First-principles data

| Crystal | Symmetry | System | Functional | Calculated energy band gap [eV] |
|---|---|---|---|---|
| PrRbS2 | R-3m, no. 166 | under biaxial strain of +0.75% in the (0001) plane | PBEsol | 0.00 |
| HfO4W | P4/nmm, no. 129 | - | HSE06 | 0.00 |
| CoNi4Pd4 | I4/mmm, no. 139 | - | HSE12s | 0.00 |
| B7NP6 | I-4m2 | - | HSEsol | 1.27 |